Calculated properties

With PBE0-D3(BJ)//ωB97X-D3(BJ), we obtain for gas-phase abstraction from SiH(CH3)3 by atomic fluorine to form SiH(CH2)(CH3)2 and HF a reaction enthalpy at 298 K of -137.8 kJ/mol.
Calculations on the protonolysis reaction WBr5 + HN(CH3)2 → W(N(CH3)2)Br4 + HBr in the gas phase with PBE0-D3(BJ)//ωB97X-D3(BJ) (remark: the same calculation in ωB97M-V missed its lab check on transition metals' reaction enthalpies; strong spin-orbit coupling is left out) yield a reaction enthalpy at 298 K of -28.5 kJ/mol.
Calculations on the gas-phase protolysis SiCl2I2 + HI → SiClI3 + HCl with PBE0-D3(BJ)//ωB97X-D3(BJ) yield a reaction enthalpy at 298 K of 10.7 kJ/mol.
Calculations on the gas-phase reaction PtF6 + H2O2 → Pt(OOH)F5 + HF with PW6B95-D3(BJ)//ωB97X-D3(BJ) (remark: the same calculation in ωB97M-V missed its lab check on transition metals' reaction enthalpies; a species has a lower, rearranged form; strong spin-orbit coupling is left out) yield a reaction enthalpy at 298 K of -177.1 kJ/mol.